Compound	Space group	Case	Functional	Formation energy [eV per atom]	expt.
Co<sub>3</sub>Zn<sub>4</sub>	P-3m1	-	r²SCAN	0.03	-
Ba<sub>4</sub>MnCu<sub>4</sub>Ga	P2/m	-	r2SCAN+rVV10	-0.07	-
Nb<sub>2</sub>Se<sub>9</sub>	P-1	-	r2SCAN+rVV10	-0.59	-
Ta<sub>49</sub>Si<sub>15</sub>	P1	-	r²SCAN	-0.41	-
BeCoRhO<sub>4</sub>	Pnma	-	r2SCAN+U	-1.62	-
K8Zn4Ge4O15(O2)	P21	-	r²SCAN	-1.79	-
GeAs	R3m	-	r²SCAN	0.04	-
Cu4Te2BrCl	I-42m	-	r²SCAN	-0.26	-
InS	Cm	no spin	r2SCAN+rVV10	-0.65	InS (Pnnm): formation enthalpy -138.1 kJ/mol (298.15 K)
Ba<sub>3</sub>BiI<sub>3</sub>	I4<sub>1</sub>32	-	r2SCAN+rVV10	-1.78	-
Rb2W2O7	P-1	-	r²SCAN	-2.38	-
AlAsO<sub>4</sub>	I4<sub>1</sub>md	-	r²SCAN	-2.15	AlAsO4 (P3121): formation enthalpy -1431.1 kJ/mol (298.15 K)
NaMnZnIn<sub>14</sub>As<sub>16</sub>	C2	-	r²SCAN	-0.36	-
Sc<sub>6</sub>Nb<sub>2</sub>C<sub>7</sub>	P4<sub>3</sub>32	-	r²SCAN	-0.65	-
PbCu<sub>4</sub>Au<sub>3</sub>O<sub>12</sub>	Im-3	-	HSE06	-0.20	-
GeSeS	P2<sub>1</sub>/c	-	r2SCAN+rVV10	-0.34	-